[r2SCAN on r2SCAN+rVV10 geometries] clean Ru(0001), surface Ru atom (bonded to 9 Ru, and to Cl and Si of the adsorbate; level with the adsorbate-free surface's top heavy atom) beside intact adsorbed SiCl2, coverage 0.99 × 10¹⁴ cm⁻² (remark: at best metastable, as a reacted form is lower): Bader charge of Ru (ground state) = 0.09 e, Bader charge of Ru (with the core hole, counting its charge) = -0.20 e
[r2SCAN on r2SCAN+rVV10 geometries] clean RuAl(110), surface Ru atom (bonded to 6 Al and 4 Ru, and to O of the adsorbate; 0.1 Å above the adsorbate-free surface's top heavy atom) beside intact adsorbed SiMe3(OH), coverage 1.00 × 10¹⁴ cm⁻²: Bader charge of Ru (ground state) = -1.53 e, Bader charge of Ru (with the core hole, counting its charge) = -1.38 e